Simulation summary

Compound, Case, Theory, Remark, Result
"bare tetragonal SrTiO3(001), TiO2-ended", "ordered monolayer of the amine C12H27N (R-NH2 → RNH2*, R = dodecyl), packing density 3.3 molecules/nm², 1 per supercell", BEEF-vdW on rev-vdW-DF2 geometries, not checked against measurements, energy change per molecule on reaction of the gas with the uncoated surface (negative if energy is released) -1.70 eV
bare TiN(100), "ordered monolayer of the phosphonic acid C7H9O3P (R-PO(OH)2 → RPO3H* + ½ H2, R = benzyl), 3.2 molecules per nm², 2 per cell", optB88-vdW on rev-vdW-DF2 geometries, not checked against measurements, energy change per molecule on reaction of the gas with the uncoated surface (negative if energy is released) -3.70 eV
pristine (111) facet of Rh, "ordered monolayer of the thiol C2H6S (R-SH → RS* + ½ H2, R = ethyl), packing density 4.6 molecules/nm², 2 per supercell", optB88-vdW on rev-vdW-DF2 geometries, not checked against measurements, energy change per molecule on reaction of the gas with the uncoated surface (negative if energy is released) -2.02 eV
pristine (111) facet of Pt, "ordered monolayer of the thiol C2H6S (R-SH → RS* + ½ H2, R = ethyl), packing density 4.28 molecules/nm², 2 per supercell", rev-vdW-DF2, not checked against measurements, energy change per molecule on reaction of the gas with the uncoated surface (negative if energy is released) -1.63 eV; area-normalized reaction energy with respect to the uncoated substrate and the vapor (negative values favorable) -7.0 eV/nm²; work function of the bare surface 5.99 eV
clean ZrN(100), "ordered monolayer of the thiol C18H38S (R-SH → RS* + ½ H2, R = octadecyl), packing density 3.18 molecules/nm², 1 per supercell", r2SCAN+rVV10 on rev-vdW-DF2 geometries, not checked against measurements, energy change per molecule on reaction of the gas with the uncoated surface (negative if energy is released) -3.57 eV; work function of the bare surface 2.28 eV
bare rutile SnO2(110), "ordered monolayer of the thiol C11H24S (R-SH → RS* + H*, R = undecyl, H* on a surface anion), 3.11 molecules per nm², 2 per cell", r2SCAN+rVV10 on rev-vdW-DF2 geometries, not checked against measurements; sensitive to the slab's thickness, energy change per molecule on reaction of the gas with the uncoated surface (negative if energy is released) -2.89 eV
clean AlN(10-10), "ordered monolayer of the carboxylic acid C7H6O2 (R-COOH → RCOO* + H*, R = phenyl, H* on a surface anion), packing density 4.32 molecules/nm², 2 per supercell", rev-vdW-DF2, not checked against measurements, energy change per molecule on reaction of the gas with the uncoated surface (negative if energy is released) -4.30 eV; area-normalized reaction energy with respect to the uncoated substrate and the vapor (negative values favorable) -18.6 eV/nm²
pristine (0001) facet of Co, "ordered monolayer of the carboxylic acid C13H10O2 (R-COOH → RCOO* + ½ H2, R = biphenyl-4-yl), packing density 3.81 molecules/nm², 2 per supercell", BEEF-vdW on rev-vdW-DF2 geometries, not checked against measurements, energy change per molecule on reaction of the gas with the uncoated surface (negative if energy is released) -1.35 eV; work function of the bare surface 5.14 eV